At the HSE06 on r2SCAN geometries level, a Zn atom (bonded to 4 O; 3.58 Å from the defect) at interstitial H (charge -1; as H on metal; nearest metals Ga at 1.6 Å, Ga at 2.0 Å, Ga at 2.9 Å, In at 3.0 Å and Zn at 3.3 Å) in amorphous InGaZnO_x (In/Ga/Zn molar ratio 1/3/6) (remark: such values missed their lab check; a learned potential made the glass; usually not the lowest form at this charge) shows a quadrupole coupling C_Q of ⁶⁷Zn of 9.8 MHz.

According to LAK on r2SCAN geometries, a Zn atom (bonded to 5 O; to 4 O without the defect; 3.74 Å from the defect) at interstitial H (charge -1; as H on metal; nearest metals Zn at 1.8 Å, In at 2.0 Å, In at 2.1 Å, Zn at 2.9 Å and Zn at 2.9 Å) in amorphous In-Zn oxide (In:Zn = 1:2) (remark: such values missed their lab check; a learned potential made the glass; usually not the lowest form at this charge; includes a lasting rearrangement of the glass) has a quadrupole coupling C_Q of ⁶⁷Zn of -13.9 MHz.

According to HSE06 on r2SCAN geometries, a Zn atom (bonded to 4 O; 3.26 Å from the defect) at an O vacancy holding one H (charge +1; as H on metal; the missing O was bonded to 1 Ga and 3 Zn; nearest metals Zn at 2.0 Å, Zn at 2.2 Å, Ga at 2.3 Å, Zn at 2.7 Å and Zn at 3.3 Å) in amorphous InGaZnO_x (In/Ga/Zn molar ratio 2/1/2) (remark: such values missed their lab check; a learned potential made the glass) has a quadrupole coupling C_Q of ⁶⁷Zn of -14.8 MHz.

At the LAK on r2SCAN geometries level, a Zn atom (neighbours O at 1.92, 1.94 and 2.02 Å; H at 1.62 Å; nearest metal Zn at 2.61 Å; 1.62 Å from the defect) at interstitial H (charge -1; as H on metal; nearest metals Zn at 1.6 Å, Zn at 1.7 Å, In at 2.9 Å, In at 3.3 Å and Zn at 3.6 Å) in amorphous In-Zn oxide (In:Zn = 2:1) (remark: such values missed their lab check; a learned potential made the glass; usually not the lowest form at this charge; includes a lasting rearrangement of the glass) shows a quadrupole coupling C_Q of ⁶⁷Zn of 13.8 MHz and a field-gradient asymmetry η of 0.41.

At the r2SCAN meta-GGA level, a Zn atom (bonded to 4 O; 3.58 Å from the defect) at an O vacancy (charge 0; the missing O was bonded to 3 Ga; nearest metals Ga at 1.5 Å, Ga at 1.9 Å, Ga at 2.1 Å, Zn at 3.2 Å and Zn at 3.6 Å) in amorphous GaZnO_x (Ga/Zn = 1/1) (remark: such values missed their lab check; a learned potential made the glass; includes a lasting rearrangement of the glass) shows a quadrupole coupling C_Q of ⁶⁷Zn of 22.4 MHz and a field-gradient asymmetry η of 0.38.

At the LAK on r2SCAN geometries level, a Zn atom (neighbours O at 1.86, 2.00, 2.09 and 2.29 Å; nearest metal Ga at 2.85 Å; 3.85 Å from the defect) at an O vacancy (charge +2; the missing O was bonded to 2 Ga and 2 Zn; nearest metals Ga at 2.1 Å, Ga at 2.3 Å, Zn at 2.4 Å, Zn at 2.7 Å and Ga at 3.6 Å) in amorphous GaZnO_x (Ga/Zn = 2/1) (remark: such values missed their lab check; a learned potential made the glass; the sign means little, as η is near 1) shows a quadrupole coupling C_Q of ⁶⁷Zn of -35.1 MHz and a field-gradient asymmetry η of 0.91.

According to LAK on r2SCAN geometries, a Zn atom (bonded to 4 O; 3.81 Å from the defect) at an O vacancy holding two H (charge 0; as two H on metals; the missing O was bonded to 4 In; nearest metals In at 2.2 Å, In at 2.3 Å, In at 2.4 Å, In at 2.8 Å and Zn at 3.0 Å) in amorphous InGaZnO_x (In/Ga/Zn molar ratio 2/1/3) (remark: such values missed their lab check; a learned potential made the glass) has a quadrupole coupling C_Q of ⁶⁷Zn of 27.7 MHz.

According to r2SCAN meta-GGA, a Zn atom (bonded to 5 O at 1.99 to 2.13 Å) in amorphous GaZnO_x (Ga/Zn = 1/2) (sample 3, generated by quenching, no defect introduced) (remark: such values missed their lab check; a learned potential made the glass) has a quadrupole coupling C_Q of ⁶⁷Zn of -10.4 MHz and a field-gradient asymmetry η of 0.39.

At the HSE06 on r2SCAN geometries level, a Zn atom (bonded to 4 O at 1.94 to 2.05 Å) in amorphous Ga-Zn oxide (Ga:Zn = 1:5) (defect-free, quenched sample 4) (remark: such values missed their lab check; a learned potential made the glass) shows a quadrupole coupling C_Q of ⁶⁷Zn of 24.1 MHz.

According to HSE06 on r2SCAN geometries, a Zn atom (bonded to 4 O; 3.99 Å from the defect) (the higher in coupling of 2 such) at an O vacancy with one H 3.9 Å away (charge -1; as H on metal; the missing O was bonded to 1 In and 3 Zn; the metals nearest to the vacant site are Zn at 1.5 Å, Zn at 1.7 Å, Zn at 1.8 Å, Zn at 2.6 Å and Zn at 2.9 Å) in amorphous InZnO_x (In/Zn = 1/3) (remark: such values missed their lab check; a learned potential made the glass; metals trap two of the electrons, and in HSE06 such forms are almost never as stable as charge +1) has a quadrupole coupling C_Q of ⁶⁷Zn of -19.4 MHz.

At the HSE06 on r2SCAN geometries level, a Zn atom (bonded to 5 O; 3.96 Å from the defect) at an O vacancy holding two H (charge +2; as one H on metal and a hydroxyl; the missing O was bonded to 4 Zn; nearest metals Zn at 1.9 Å, Zn at 1.9 Å, Zn at 2.0 Å, Zn at 2.0 Å and Ga at 3.6 Å) in amorphous InGaZnO_x (In/Ga/Zn molar ratio 5/1/6) (remark: such values missed their lab check; a learned potential made the glass; the sign means little, as η is near 1) shows a quadrupole coupling C_Q of ⁶⁷Zn of 14.0 MHz.

According to r2SCAN meta-GGA, a Zn atom (bonded to 4 O; 3.67 Å from the defect) at an O vacancy (charge 0; the missing O was bonded to 2 In and 1 Ga; nearest metals Ga at 1.5 Å, In at 1.7 Å, In at 2.2 Å, Ga at 3.3 Å and Ga at 3.5 Å) in amorphous In-Ga-Zn oxide (In:Ga:Zn = 1:1:2) (remark: such values missed their lab check; a learned potential made the glass) has a quadrupole coupling C_Q of ⁶⁷Zn of 22.6 MHz and a field-gradient asymmetry η of 0.89.